Formula & Space group & System & Method & Remark & Enthalpy of formation [eV/atom] \\
\hline
PbGe3Se2Te2 & Fmm2 & - & DFT-r2SCAN & - & -0.16 \\
F6NaRh & R-3 & - & SevenNet-l3i5 (machine-learned potential) & - & -1.83 \\
ordered In0.5Ga0.5P0.25Sb0.75 & P-4m2 & - & DFT-PBEsol & - & -0.11 \\
BAlPSb & P-4m2 & - & DFT (LDA) & doubtful: it includes the strain energy of another functional's geometry & 0.07 \\
AuO2Sb & P63/mmc & - & DFT-r2SCAN & doubtful & -0.63 \\
SrCaIr2Al6 & Amm2 & - & DFT (LDA) & doubtful: it includes the strain energy of another functional's geometry & -0.52 \\
As3GeZr2 & P-4m2 & - & SG4 & - & -0.91 \\
Na2Se4SiZn & I-42m & - & DFT-r2SCAN & - & -0.88 \\
HfHgZr4 & P4/mmm & - & DFT-PBEsol & - & -0.10 \\
CoCuNi2Sn4 & P3m1 & - & PET-OMat-S (machine-learned potential) & - & -0.14 \\
Mo3S2Se6Ti & P3m1 & - & r2SCAN+rVV10 & - & -0.91 \\
CoCu3 & I4/mmm & - & DFT-HSE06 & doubtful: it includes the strain energy of another functional's geometry & 0.05 \\
A15 Nb3Pt & Pm-3n & - & TPSS & - & -0.37 \\
Hg4STe3 & P-43m & - & DFT-PBEsol & - & -0.13 \\
CaGa2Bi2 & P63/mmc & - & DFT-HSE06 & - & -0.36 \\
CrIn & P4/nmm & - & DFT-r2SCAN & not the ground state; doubtful & 0.45 \\
B6MgTa2 & P6/mmm & - & DFT (LDA) & - & -0.62 \\
ordered CdSn0.5Ge0.5AsSb & P1 & - & DFT-r2SCAN & - & -0.10 \\
S2Se2TiV & P-3m1 & - & rVV10 & - & -1.04 \\
In3Ga3N5As & P3m1 & - & DFT-PBEsol & - & -0.12 \\
AuNiS2 & C2/c & - & MACE-MPA-0 (machine-learned potential) & - & -0.19 \\
Rh2Ir4In7Sn & Pm & - & DFT-HSE06 & - & -0.18 \\
SnPbGe3Si & Cm & Cm order with 57% unlike pairs & SevenNet-0 (machine-learned potential) & - & 0.15 \\
Al3C3Sc & P63/mmc & - & SCAN+rVV10 & doubtful: it includes the strain energy of another functional's geometry & -0.54 \\